1. MgMnSe2 in P-4m2, +2% biaxial strain in the (001) plane: AM05 direction-averaged hole mass mh (harmonic mean) 0.404 m0, largest on-site spin moment 4.464 μB
2. monoclinic Cu2SiS3 in Cc, +3% biaxial strain in the (001) plane, other dimensions held: r²SCAN direction-averaged hole mass mh (harmonic mean) 0.881 m0, strain energy per atom 19.23 meV/atom, mean in-plane stress σ∥ (positive = tensile) 5.455 GPa
3. Na3NO3Se in R3c: vdW-DF-cx (remark: doubtful) direction-averaged hole mass mh (harmonic mean) 6.419 m0
4. NaLaZr2O6 in R3: PBEsol (remark: doubtful) direction-averaged hole mass mh (harmonic mean) 3.497 m0, stiffness matrix element C44 66.10 GPa
5. C4H8N2S2 in C2/c: rVV10 direction-averaged hole mass mh (harmonic mean) 2.884 m0
6. octahydridosilsesquioxane (Si2O3H2): rev-vdW-DF2 (remark: doubtful) direction-averaged hole mass mh (harmonic mean) 6.628 m0
7. Ge2Si3 in Imma, biaxially strained by -2% in the (010) plane: r²SCAN (remark: doubtful: the gap is so narrow that the bands may be inverted) direction-averaged hole mass mh (harmonic mean) 0.175 m0
8. CaCrO4 in Imma: PBEsol direction-averaged hole mass mh (harmonic mean) 2.627 m0, 50th-percentile optical transition energy 5.832 eV
9. CsLaCdS3 in Cmcm: r²SCAN (remark: doubtful) direction-averaged hole mass mh (harmonic mean) 1.196 m0
10. PNbO4 in C2/c: r²SCAN (remark: doubtful) direction-averaged hole mass mh (harmonic mean) 2.512 m0
11. Cu2TiSe2Te in Imm2, biaxially strained by +1.5% in the (001) plane: PBEsol (remark: doubtful: the gap is so narrow that the bands may be inverted) direction-averaged hole mass mh (harmonic mean) 0.454 m0
12. Sn2CdO3 in Pmn2_1: SCAN direction-averaged hole mass mh (harmonic mean) 0.432 m0
13. Zn5S3Se2 in R3m, -2.25% uniaxial deformation along [0001]: mBJ direction-averaged hole mass mh (harmonic mean) 0.573 m0
14. Rb2CdGeSe4 in I-4: LDA direction-averaged hole mass mh (harmonic mean) 0.549 m0
15. TiSnSe4 in Imm2: r2SCAN+rVV10 direction-averaged hole mass mh (harmonic mean) 0.470 m0
16. Ca6As3P in Cm: mTASK direction-averaged hole mass mh (harmonic mean) 0.602 m0
17. COSe in R3m, in the COS lattice: LDA direction-averaged hole mass mh (harmonic mean) 1.731 m0, VRH shear modulus G 10.69 GPa, polycrystalline Young's modulus (Hill) 27.69 GPa, stiffness matrix element C11 29.02 GPa, stiffness matrix element C12 14.14 GPa
18. C4H4N8O2 in P2_1/c, +1.2% uniaxial deformation along [001]: HSE06+D3 (remark: doubtful) direction-averaged hole mass mh (harmonic mean) 3.779 m0
19. C8H6S2 in P2_1/c, ε = +1.5% along [001], all other strain components zero: HLE17 direction-averaged hole mass mh (harmonic mean) 7.711 m0
20. MgZn5Se2Te4 in P3m1, biaxially strained by -1.2% in the (0001) plane: PBEsol direction-averaged hole mass mh (harmonic mean) 0.286 m0, strain energy per atom 2.613 meV/atom, mean in-plane stress σ∥ (positive = tensile) -1.248 GPa
21. YOH in F-43m, in the LaOH lattice: PBEsol+U+SOC direction-averaged hole mass mh (harmonic mean) 1.707 m0
22. Pb3HgSnS5 in R3m: AK13 direction-averaged hole mass mh (harmonic mean) 0.369 m0
23. B6P5As in Cm, +1.12% shear strain between [001] and [010]: PBEsol direction-averaged hole mass mh (harmonic mean) 0.273 m0, strain energy per atom 0.762 meV/atom, shear component of the stress tensor 1.812 GPa
24. titanite-type CaGe2O5 in C2/c, biaxially strained by +2.4% in the (100) plane: r²SCAN direction-averaged hole mass mh (harmonic mean) 2.925 m0, strain energy per atom 12.33 meV/atom, mean in-plane stress σ∥ (positive = tensile) 7.340 GPa